{"compound": "GeMg2N4Si", "space_group": "No. 82", "method": "TASK", "calculated direct gap Eg,dir [eV]": 5.029}
{"compound": "YMg3Si2", "space_group": "P6/mmm", "method": "PET-MAD-S 1.6 (machine-learned potential)", "cell volume per atom [Å3/atom]": 20.7}
{"compound": "Cd2TeSe", "space_group": "Cm", "system": "+3% uniaxial strain along [010]", "method": "DFT-r2SCAN", "direction-averaged hole mass mh (harmonic mean) [m₀]": 0.243, "strain energy Es [meV per atom]": 3.277, "longitudinal stress in uniaxial tension (+) or compression (−) [GPa]": 1.136}
{"compound": "GeSSe", "system": "two-dimensional (2D) nanosheet, +1.5% biaxial strain in its plane", "method": "DFT (LDA)", "lowest zone-center optical phonon frequency (negative if imaginary) [cm^-1]": 136.1}
{"compound": "Si3N4 (silicon nitride)", "space_group": "No. 227", "system": "on the lattice of Ge3N4", "method": "DFT-PBEsol", "lowest zone-center optical phonon frequency (negative if imaginary) [cm^-1]": 241.3, "orientationally averaged electronic relative permittivity εr,∞": 6.122, "static refractive index n(0) averaged over directions": 2.474, "ne − no": 0.000, "experiment": "unstrained Si3N4 (amorphous): electronic permittivity = 3.8; unstrained Si3N4 (amorphous, noncrystalline): refractive index = 1.998 (at 1240 nm)"}
{"compound": "cinnabar-type cadmium telluride", "method": "DFT-PBE", "GH [GPa]": 15.46, "VRH Young's modulus [GPa]": 40.96, "elastic modulus C11 [GPa]": 56.18, "elastic modulus C12 [GPa]": 24.96, "elastic modulus C13 [GPa]": 32.04, "elastic modulus C33 [GPa]": 63.26, "experiment": "CdTe (F-43m): shear modulus = 13.9 GPa (polycrystal); CdTe (zincblende, F-43m): Young's modulus = 37 GPa"}
{"compound": "ZnGeN2", "space_group": "R3m", "system": "at 10 GPa", "method": "DFT-PBEsol", "remark": "doubtful", "shortest N–X distance (X in the first shell) [Å]": 1.760}
{"compound": "Ca2ScTaO6", "space_group": "Pmm2", "method": "DFT-PBE", "lowest zone-center optical phonon frequency (negative if imaginary) [cm^-1]": 54.28, "orientationally averaged electronic relative permittivity εr,∞": 4.409, "static refractive index n(0) averaged over directions": 2.100}
{"compound": "Ge2Pb3Te5", "space_group": "No. 166", "system": "-2% biaxial strain in the (10-10) plane", "method": "DFT-PBEsol", "strain energy Es [meV per atom]": 7.085, "mean in-plane stress (negative in compression) [GPa]": -1.874}
{"compound": "Al2CNTi4", "space_group": "No. 164", "system": "-1.5% biaxial strain in the (0001) plane", "method": "DFT-PBE", "density of electronic states g(E) within roughly 0.2 eV on either side of the Fermi level [states/eV per atom]": 0.442, "strain energy Es [meV per atom]": 6.003, "mean in-plane stress (negative in compression) [GPa]": -4.880}
{"compound": "AlFeLa2O6", "space_group": "No. 123", "method": "DFT (LDA)", "DOS at the Fermi level [states/eV per atom]": 0.262, "electron spin polarization in an energy window around EF [%]": -56.87}
{"compound": "SbInSeTe2", "system": "sheet", "method": "r2SCAN+D3(BJ)", "remark": "doubtful", "conduction band minimum below the vacuum level [eV]": 4.22}